Simulation summary

Li10 Mn1 O7 V1 (P3m1, No. 156) by r²SCAN+U => magnetization M 0.00 μ_B/atom
Mn3 P4 Ru1 Ti1 (P-1, No. 2) by r²SCAN+rVV10 => density 6.25 g/cm^3, energy above the lowest-energy combination of other phases 82 meV atom⁻¹, E_coh 4.73 eV/atom, Fermi-level density of states 0.47 per eV per atom
AgPd2S3 (P-3m1) by r²SCAN => calculated Eg^dir 0.32 eV
Nb5 O7 (P4/mmm, No. 123) by r²SCAN => incompressibility 229 GPa
Cr2 Ge1 Mn1 (P4/mmm, No. 123) by r²SCAN => highest magnetic moment on any atom 3.76 μ_B, volume magnetization μ0M 0.56 T, magnitude of the spin polarisation P at the Fermi energy 8 %, energy advantage of parallel spin alignment over the best alternative arrangement -298.6 meV per magnetic atom
Al1 Fe1 O3 (C2/m, No. 12) by r²SCAN+U => energy lowering from the most stable collinear to a spiral spin structure 0.0 meV per magnetic atom, angle away from parallel or antiparallel alignment for the spiral's nearest rotating spins 0.00 °, spin rotation per unit length along the spiral propagation direction 0 ° per nm
Al2 Ca1 Se4 (R-3m, No. 166) by r²SCAN => first-step mass loss due to Se release 57.8 %
CaNiMoO6 (P-1) by r²SCAN+U => magnetization M 0.00 μ_B/atom
In1 Mn2 Th2(130) slab (Cmmm, No. 65) by r²SCAN => vacuum work function 3.86 eV
YBiCo2Se5 (Pm) by r²SCAN+rVV10 => formation enthalpy -0.81 eV/atom
Se4 Te1 Ti2 V1 (P1, No. 1) by r²SCAN+rVV10 => highest magnetic moment on any atom 2.14 μ_B, volume magnetization μ0M 0.00 T, magnitude of the spin polarisation P at the Fermi energy 0.00 %, energy advantage of parallel spin alignment over the best alternative arrangement -17 meV per magnetic atom
Se5 Sr3 Zr1 (P21/c, No. 14) by r²SCAN => calculated Eg^dir 1.98 eV
In4C3H10SF12 (Cm) by r²SCAN => formation enthalpy -1.57 eV/atom
Nb1 Se8 V1 (P422, No. 89) by r²SCAN => shear elastic modulus 37 GPa, E-modulus 90 GPa
CuZn2O3 (Pm) by r²SCAN => formation enthalpy -1.31 eV/atom
Cu1 S2 Ti1 (R3m, No. 160) by r²SCAN+rVV10 (remark: the magnetic order is undecided) => magnetization M 0.07 μ_B/atom